Computed values

Ta-Co compound Ta₅Co in C2/m, (100) surface, 4.8 Å film by PBEsol => work function φ 3.93 eV
rubidium antimonide (RbSb) in P2₁/c, (010) surface, 17.9 Å film by r2SCAN => γ_surf 0.35 J/m^2
Ba3SrO8 in Fmmm by r2SCAN (remark: doubtful) => hole effective mass mh* harmonically averaged over directions 1.079 m_0
AcHO₂ in P2₁/m, (100) surface, 4.3 Å film by r2SCAN => γ_surf 0.54 J/m^2